DFT results

[RPBE on rescaled r²SCAN geometries] Ni3Si (No. 221), bromine trapped by the silicon vacancy (remark: not checked against measurements; the small cell strains the interstitial, raising its energy): log10 of the vacancies per host atom needed to trap half of the Br (100 °C) = -77.8, log10 of the vacancies per host atom needed to trap half of the Br (400 °C) = -42.8, log10 of the vacancies per host atom needed to trap half of the Br (800 °C) = -26.6
[r²SCAN] CoSi (No. 198), bromine trapped by the cobalt vacancy (remark: not checked against measurements; the small cell strains the interstitial, raising its energy): log10 of the vacancies per host atom needed to trap half of the Br (100 °C) = -55.9, log10 of the vacancies per host atom needed to trap half of the Br (400 °C) = -31.2, log10 of the vacancies per host atom needed to trap half of the Br (800 °C) = -19.7
[r²SCAN+rVV10 on rescaled r²SCAN geometries] IrSi (No. 62), bromine trapped by the iridium vacancy (remark: not checked against measurements; the lowest interstitial has a host atom off its site, which may take a high barrier to reach; the small cell strains the interstitial, raising its energy): log10 of the vacancies per host atom needed to trap half of the Br (100 °C) = -47.0, log10 of the vacancies per host atom needed to trap half of the Br (400 °C) = -25.8, log10 of the vacancies per host atom needed to trap half of the Br (800 °C) = -16.0